DFT results

compound; space group; system; functional; direction-averaged lattice contribution to the thermal conductivity at room temperature from Boltzmann transport theory at the r2SCAN level [W/(m K)]; lattice thermal conductivity along the least conductive direction at room temperature (r2SCAN) [W/(m K)]; κ_L anisotropy (max/min) at room temperature from the r²SCAN phonon BTE; average frequency-normalised phonon linewidth at room temperature (Boltzmann transport, r2SCAN) [%]; ratio of coherence conductivity κ_c to total lattice thermal conductivity κ_L at room temperature (BTE with the r2SCAN functional) [%]
AlAsO4; #65; temperature: 300; Boltzmann equation in r²SCAN; 48.20; 26.2; 2.56; 0.81; 0.68